Computed values

According to r2SCAN, an O atom (bonded to 4 In; 2.70 Å from the defect) at an O vacancy (charge +2; the missing O was bonded to 3 In; nearest metals In at 2.3 Å, In at 2.5 Å, In at 2.6 Å, In at 2.6 Å and Ga at 3.5 Å) in indium gallium oxide (amorphous, 3 In per 1 Ga) (remark: such values missed their lab check; a learned potential made the glass) has a NQCC C_Q for ¹⁷O of 4.28 MHz and an electric-field-gradient (EFG) asymmetry η of 0.38.